According to r²SCAN-L, NiLa2P2 (I4/mmm, No. 139) has a volume of 25 Å³ per atom.
At the r²SCAN0 level, BaAl2Si2O8 (P-3) shows a calculated smallest direct gap of 7.952 eV.
At the PBEsol level, Cs5H4F (R-3m) (remark: doubtful) shows a mean electron mass of 0.55 electron masses.
According to PBEsol, Al7AgY2 (P-4m2, No. 115) has an elastic constant C33 of 141.2 GPa, an elastic constant C44 of 21.56 GPa, a Poisson's ratio (Hill average) of 0.340, a longitudinal speed of sound in a polycrystal of 5.431 km/s, a transverse speed of sound in a polycrystal of 2.674 km/s and an elastic Debye temperature of 333.1 K.
According to vdW-DF-cx, ScAg2BO4 (I-4, No. 82) (shear strain of +1.2% between the [100] and [001] directions) has a calculated band gap of 0.9 eV.
At the PET-OMAD-S (machine-learned potential) level, GaBP2 (Cm, No. 8) shows a volume of 15 Å³ per atom.
According to PBEsol, Ni3In2Ge (P6/mmm) (-2.4% biaxial strain in the (11-20) plane, other dimensions held) has a mean distance to the nearest neighbour of 2.489 Å, a shortest distance from In to its first shell of neighbours of 2.591 Å and a longest distance from In to its first shell of neighbours of 2.837 Å.
At the r2SCAN level, AgCuAl2S4 (I-42m) shows a hole mass (harmonic mean over directions) of 0.712 m_e.